Crystal & Symmetry & Functional & Bulk modulus B0 [GPa] \\
\hline
CdV2O6 & C2/m & r2SCAN meta-GGA & 39 \\